DFT results

At the ωB97X-D3(BJ) level, gaseous Sc(MeCp)⁻ (doublet, anion of: (methylcyclopentadienyl)scandium) shows a shortest distance from the central scandium atom to a ligand carbon atom of 2.465 Å and a longest Sc(center)–C(ligand) distance of 2.557 Å.
At the PBE0-D3(BJ) level, gaseous ScCp3 shows a shortest Sc-C distance from center to ligand of 2.518 Å, a maximum scandium-carbon bond distance, central atom to ligand of 2.637 Å, a partial charge on the central Sc from intrinsic atomic orbitals of 1.33 e and an atoms-in-molecules (AIM) charge of the central Sc of 1.83 e.